First-principles data

Compound & Case & Theory & Remark & Ground-state Bader charge of Pd [e] & Final-state partial charge on Pd from Bader analysis, including the charge of the core hole [e] \\
\hline
bare Pd(111) & surface Pd atom (bonded to 9 Pd, and to C of the adsorbate; level with the adsorbate-free surface's top heavy atom; Pd-Pd 2.67 to 2.89 Å, Pd-adsorbate C 2.07 Å) beside intact adsorbed Ru(EtCp)2, coverage 0.95 per nm² & r²SCAN on r²SCAN+rVV10 geometries & partly dissociated, with a bond stretched by over 18% & 0.09 & 0.24 \\